Simulation summary

According to HSE06, substitutional Au on the Al site (AuAl) in Nb₂AlC MAX phase (1 in 8) (remark: doubtful) has a substitution energy of 0.8 eV.